Simulation summary

At the LAK on r²SCAN geometries level, an O atom (bonded to 1 In, 1 Ga and 2 Zn at 1.97 to 2.23 Å) in low-density a-InGaZnO₄ (ρ = 4.75 g/cm³) (quenched sample no. 5, free of defects) (remark: such values missed their lab check; a learned potential made the glass) shows an electric quadrupole coupling constant C_Q of the O-17 nucleus of -1.93 MHz.
At the LAK on r²SCAN geometries level, an O atom (bonded to 1 In, 1 Ga and 1 Zn; 2.90 Å from the defect) at an O vacancy (charge 0; the missing O was bonded to 1 Ga and 3 Zn; nearest metals Zn at 1.5 Å, Ga at 1.5 Å, Zn at 2.0 Å, Zn at 2.3 Å and Zn at 3.4 Å) in In-Ga-Zn oxide (amorphous, 1:3:6 metal atomic ratio) (remark: such values missed their lab check; a learned potential made the glass) shows an electric quadrupole coupling constant C_Q of the O-17 nucleus of 5.25 MHz.
At the DFT (r2SCAN) level, an O atom (bonded to 2 In and 1 Ga; 3.18 Å from the defect) at an O vacancy (charge +2; the missing O was bonded to 2 In and 1 Ga; nearest metals In at 2.2 Å, Ga at 2.3 Å, In at 2.6 Å, In at 3.0 Å and Ga at 3.4 Å) in amorphous In-Ga-Zn oxide (In:Ga:Zn = 3:2:1) (remark: such values missed their lab check; a learned potential made the glass) shows an electric quadrupole coupling constant C_Q of the O-17 nucleus of 4.18 MHz and an asymmetry parameter of the nuclear quadrupole interaction of 0.64.
According to r²SCAN with semicore states, an O atom (bonded to 2 Ga and 1 Zn at 1.81 to 2.07 Å) in In-Ga-Zn oxide (amorphous, 1:3:2 metal atomic ratio) (quenched sample no. 2, free of defects) (remark: such values missed their lab check; a learned potential made the glass) has an electric quadrupole coupling constant C_Q of the O-17 nucleus of 4.65 MHz.
According to HSE06 on r²SCAN geometries, an O atom (bonded to 2 Ga at 1.79 to 1.81 Å) in In-Ga-Zn oxide (amorphous, 1:2:1 metal atomic ratio) (quenched sample no. 4, free of defects) (remark: such values missed their lab check; a learned potential made the glass) has an electric quadrupole coupling constant C_Q of the O-17 nucleus of -6.31 MHz.
At the HSE06 on r²SCAN geometries level, an O atom (bonded to 4 In; 2.59 Å from the defect) at interstitial H (charge -1; as a hydroxyl; nearest metals In at 2.5 Å, Zn at 2.7 Å, In at 2.7 Å, In at 2.8 Å and In at 3.1 Å) in amorphous In-Ga-Zn oxide (In:Ga:Zn = 3:1:1) (remark: such values missed their lab check; a learned potential made the glass; it may ionize in a larger cell; metals trap two of the electrons, and in HSE06 such forms are almost never as stable as charge +1; includes a lasting rearrangement of the glass) shows an electric quadrupole coupling constant C_Q of the O-17 nucleus of -2.26 MHz.
At the LAK on r²SCAN geometries level, an O atom (bonded to 2 In and 1 Ga; 2.69 Å from the defect) at an O vacancy holding two H (charge 0; as two H on metals; the missing O was bonded to 3 In; nearest metals In at 1.7 Å, In at 2.3 Å, In at 2.3 Å, In at 3.1 Å and In at 3.6 Å) in In-Ga-Zn oxide (amorphous, 10:1:1 metal atomic ratio) (remark: such values missed their lab check; a learned potential made the glass) shows an electric quadrupole coupling constant C_Q of the O-17 nucleus of 3.90 MHz.
At the HSE06 on r²SCAN geometries level, an O atom (bonded to 2 In and 1 Ga at 1.84 to 2.15 Å) (the lower in coupling of 2 such) in amorphous In-Ga-O with In:Ga = 3:1 (quenched sample no. 3, free of defects) (remark: such values missed their lab check; a learned potential made the glass) shows an electric quadrupole coupling constant C_Q of the O-17 nucleus of 3.42 MHz.
At the DFT (r2SCAN) level, an O atom (bonded to 2 In and 2 Ga; to 3 In and 1 Ga without the defect; 2.69 Å from the defect) at interstitial H (charge +1; as a hydroxyl; nearest metals Ga at 2.3 Å, Ga at 2.5 Å, In at 2.7 Å, In at 3.1 Å and In at 3.3 Å) in amorphous In-Ga oxide (In:Ga = 2:1) (remark: such values missed their lab check; a learned potential made the glass; includes a lasting rearrangement of the glass) shows an electric quadrupole coupling constant C_Q of the O-17 nucleus of -1.76 MHz and an asymmetry parameter of the nuclear quadrupole interaction of 0.65.
At the DFT (r2SCAN) level, an O atom (bonded to 1 Ga and 2 Zn; 3.59 Å from the defect) at interstitial H (charge -1; as a hydroxyl; nearest metals Ga at 2.4 Å, Zn at 2.5 Å, Zn at 2.5 Å, Zn at 2.6 Å and Zn at 3.0 Å) in amorphous Ga-Zn-O with Ga:Zn = 1:5 (remark: such values missed their lab check; a learned potential made the glass; it may ionize in a larger cell; metals trap two of the electrons, and in HSE06 such forms are almost never as stable as charge +1; includes a lasting rearrangement of the glass) shows an electric quadrupole coupling constant C_Q of the O-17 nucleus of 3.15 MHz and an asymmetry parameter of the nuclear quadrupole interaction of 0.84.
According to HSE06 on r²SCAN geometries, an O atom (bonded to 2 Ga and 1 Zn at 1.85 to 1.94 Å) in amorphous Ga-Zn-O with Ga:Zn = 2:1 (quenched sample no. 1, free of defects) (remark: such values missed their lab check; a learned potential made the glass) has an electric quadrupole coupling constant C_Q of the O-17 nucleus of 5.90 MHz.
According to LAK on r²SCAN geometries, an O atom (bonded to 2 In, 1 Ga and 1 Zn; 3.29 Å from the defect) at an O vacancy (charge 0; the missing O was bonded to 2 In, 1 Ga and 1 Zn; nearest metals Ga at 1.7 Å, Zn at 1.7 Å, In at 2.5 Å, In at 3.0 Å and Ga at 3.5 Å) in In-Ga-Zn oxide (amorphous, 5:1:3 metal atomic ratio) (remark: such values missed their lab check; a learned potential made the glass) has an electric quadrupole coupling constant C_Q of the O-17 nucleus of -2.90 MHz.
At the LAK on r²SCAN geometries level, an O atom (bonded to 4 In; 3.35 Å from the defect) at an O vacancy holding one H (charge -1; as H on metal; the missing O was bonded to 2 In and 2 Zn; nearest metals Zn at 1.8 Å, Zn at 1.9 Å, In at 2.1 Å, In at 2.5 Å and Zn at 3.6 Å) in In-Ga-Zn oxide (amorphous, 4:2:3 metal atomic ratio) (remark: such values missed their lab check; a learned potential made the glass; it may ionize in a larger cell; metals trap two of the electrons, and in HSE06 such forms are almost never as stable as charge +1) shows an electric quadrupole coupling constant C_Q of the O-17 nucleus of 2.77 MHz.
According to LAK on r²SCAN geometries, an O atom (bonded to 1 In, 1 Ga and 1 Zn; 3.31 Å from the defect) at interstitial H (charge +1; as a hydroxyl; nearest metals Zn at 2.3 Å, In at 2.6 Å, In at 2.8 Å, Ga at 2.8 Å and Zn at 3.3 Å) in In-Ga-Zn oxide (amorphous, 1:1:2 metal atomic ratio) (remark: such values missed their lab check; a learned potential made the glass) has an electric quadrupole coupling constant C_Q of the O-17 nucleus of 3.60 MHz.
According to LAK on r²SCAN geometries, an O atom (bonded to 2 In and 1 Ga at 1.83 to 2.16 Å) in amorphous In-Ga-O with In:Ga = 1:1 (quenched sample no. 2, free of defects) (remark: such values missed their lab check; a learned potential made the glass) has an electric quadrupole coupling constant C_Q of the O-17 nucleus of -2.51 MHz.
At the DFT (r2SCAN) level, an O atom (bonded to 2 In and 2 Zn; to 2 In and 1 Zn without the defect; 2.94 Å from the defect) at an O vacancy (charge 0; the missing O was bonded to 2 In and 1 Ga; nearest metals Ga at 1.6 Å, In at 1.9 Å, In at 2.6 Å, Zn at 2.7 Å and Zn at 2.9 Å) in In-Ga-Zn oxide (amorphous, 2:1:1 metal atomic ratio) (remark: such values missed their lab check; a learned potential made the glass) shows an electric quadrupole coupling constant C_Q of the O-17 nucleus of 3.01 MHz and an asymmetry parameter of the nuclear quadrupole interaction of 0.49.
At the HSE06 on r²SCAN geometries level, an O atom (bonded to 1 In and 3 Zn; 3.40 Å from the defect) at an O vacancy (charge +2; the missing O was bonded to 2 In and 2 Zn; nearest metals In at 2.1 Å, Zn at 2.6 Å, Zn at 2.6 Å, In at 2.7 Å and Zn at 3.2 Å) in amorphous In-Zn-O with In:Zn = 1:3 (remark: such values missed their lab check; a learned potential made the glass; includes a lasting rearrangement of the glass) shows an electric quadrupole coupling constant C_Q of the O-17 nucleus of -2.61 MHz.
According to DFT (r2SCAN), an O atom (bonded to 4 In at 2.14 to 2.60 Å) in amorphous In-Zn-O with In:Zn = 1:1 (quenched sample no. 1, free of defects) (remark: such values missed their lab check; a learned potential made the glass) has an electric quadrupole coupling constant C_Q of the O-17 nucleus of -2.59 MHz and an asymmetry parameter of the nuclear quadrupole interaction of 0.75.
According to LAK on r²SCAN geometries, an O atom (bonded to 4 Ga at 1.86 to 2.08 Å) in a-Ga₂O₃ (quenched sample no. 4, free of defects) (remark: such values missed their lab check; a learned potential made the glass) has an electric quadrupole coupling constant C_Q of the O-17 nucleus of 4.21 MHz.
At the r²SCAN with semicore states level, an O atom (bonded to 2 Ga and 2 Zn at 1.87 to 2.06 Å) in amorphous In-Ga-Zn oxide (In:Ga:Zn = 2:1:2) (defect-free, quenched sample 3) (remark: such values missed their lab check; a learned potential made the glass) shows an electric quadrupole coupling constant C_Q of the O-17 nucleus of 2.48 MHz.
At the r²SCAN with semicore states level, an O atom (bonded to 1 In and 3 Zn at 1.97 to 2.15 Å) in amorphous In-Zn oxide (In:Zn = 1:5) (defect-free, quenched sample 1) (remark: such values missed their lab check; a learned potential made the glass) shows an electric quadrupole coupling constant C_Q of the O-17 nucleus of 2.22 MHz.
At the DFT (r2SCAN) level, an O atom (bonded to 3 Ga; 2.66 Å from the defect) at an O vacancy holding two H (charge 0; as two H on metals; the missing O was bonded to 2 Ga and 2 Zn; nearest metals Zn at 1.8 Å, Ga at 2.0 Å, Ga at 2.1 Å, Zn at 2.3 Å and Ga at 3.3 Å) in amorphous Ga-Zn-O with Ga:Zn = 5:1 (remark: such values missed their lab check; a learned potential made the glass) shows an electric quadrupole coupling constant C_Q of the O-17 nucleus of 5.47 MHz and an asymmetry parameter of the nuclear quadrupole interaction of 0.26.
At the HSE06 on r²SCAN geometries level, an O atom (bonded to 2 Ga and 1 Zn; 3.43 Å from the defect) at interstitial H (charge -1; as a hydroxyl; nearest metals Ga at 2.2 Å, Ga at 2.4 Å, Zn at 2.4 Å, Zn at 2.6 Å and Zn at 2.7 Å) in amorphous Ga-Zn-O with Ga:Zn = 1:1 (remark: such values missed their lab check; a learned potential made the glass; metals trap two of the electrons, and in HSE06 such forms are almost never as stable as charge +1; includes a lasting rearrangement of the glass) shows an electric quadrupole coupling constant C_Q of the O-17 nucleus of 5.67 MHz.
At the DFT (r2SCAN) level, an O atom (bonded to 2 In and 1 Ga; 1.56 Å from the defect) at interstitial H (charge -1; as a hydroxyl; nearest metals In at 2.4 Å, In at 2.4 Å, In at 2.5 Å, In at 2.9 Å and Ga at 3.0 Å) in amorphous In-Ga-Zn oxide (In:Ga:Zn = 4:1:1) (remark: such values missed their lab check; a learned potential made the glass; metals trap two of the electrons, and in HSE06 such forms are almost never as stable as charge +1; includes a lasting rearrangement of the glass) shows an electric quadrupole coupling constant C_Q of the O-17 nucleus of 4.08 MHz and an asymmetry parameter of the nuclear quadrupole interaction of 0.27.